Simulation summary

Y$_{3}$ZnTe (space group C2/m) / r2SCAN+rVV10 / ω$_{p}$ 2.02 eV / r.m.s. Fermi speed 2.80 ×10⁵ m/s / λ × ρ$_{0}$ 36.3 ×10⁻¹⁶ Ω m² / plasma frequency along the direction where it is lowest 0.99 eV / ω$_{p}$,max 3.17 eV / ρ × λ (best axis) 15.7 ×10⁻¹⁶ Ω m²
La2Ir4Ga3Al (space group P-4m2) / DFT-r2SCAN / elastic tensor component C$_{11}$ 210 GPa / elastic tensor component C$_{12}$ 95.7 GPa / elastic tensor component C$_{13}$ 118 GPa / elastic tensor component C$_{33}$ 205 GPa / elastic tensor component C$_{44}$ 40.0 GPa / elastic tensor component C$_{66}$ 40.3 GPa
Na$_{2}$PbNpO$_{6}$ (space group P2$_{1}$/c) / DFT-r2SCAN / electron occupation of the 5f subshell per neptunium atom 3.6 / occupied Np 5f band centre relative to the VBM -1.60 eV / electron occupation of the 2p subshell per oxygen atom 4.7 / occupied O 2p band centre relative to the VBM -2.30 eV
TiVW (space group P-1) / DFT-r2SCAN / magnetic moment per atom 0.00 μ_B/atom
BiWO$_{4}$F (space group C2/m) / DFT-r2SCAN / electron occupation of the 6s subshell per bismuth atom 1.8 / occupied Bi 6s band centre relative to the VBM -7.18 eV / electron occupation of the 6p subshell per bismuth atom 1.0 / occupied Bi 6p band centre relative to the VBM -4.01 eV / electron occupation of the 5d subshell per tungsten atom 3.2 / occupied W 5d band centre relative to the VBM -3.69 eV
K4EuP2S8 (space group Ibam) / r2SCAN+rVV10 / mean atoms-in-molecules (AIM) charge on K 0.84 e / mean atoms-in-molecules (AIM) charge on Eu 1.52 e / mean atoms-in-molecules (AIM) charge on P 1.62 e / mean atoms-in-molecules (AIM) charge on S -1.01 e
CsAsTe2 (space group P21/c) / r2SCAN+rVV10 / magnitude of the As quadrupole coupling constant 82.1 MHz / highest NQR transition frequency for As 44.8 MHz
Sr$_{3}$Pd$_{2}$Ag$_{7}$ (space group R$\bar{3}$m) / DFT-r2SCAN / interband ε$_{2}$ at 0.5 eV 75 / interband ε$_{2}$ at 0.75 eV 49 / interband ε$_{2}$ at 1 eV 31 / interband ε$_{2}$ at 1.25 eV 19 / interband ε$_{2}$ at 1.5 eV 12 / interband ε$_{2}$ at 2 eV 6.7